Calculated properties

crystal; symmetry; case; method; remark; result
rhombohedral Al4As4GaP; R3m; sheared by +3.38% between the [1-100] and [11-20] axes; WC; -; calculated E_g 1.02 eV
Mg2CuAlSe4; I-42m; -; vdW-DF; -; average volume per atom 25.9 Å3/atom
Co6NbSi4; P-6m2; -; PET-OMat-S (machine-learned potential); -; "stiffness matrix element C44 126.3 GPa; Poisson's ratio (Voigt–Reuss–Hill average) 0.277; longitudinal sound speed in the polycrystalline material 7.041 km/s; isotropic aggregate V_S 3.909 km/s; Debye characteristic temperature from elastic data 570.7 K"
orthorhombic Se2Sr; Pnma; -; DFT-LDA; doubtful: the k-mesh, or the interpolation on it, may be too coarse; calculated E_g 0.00 eV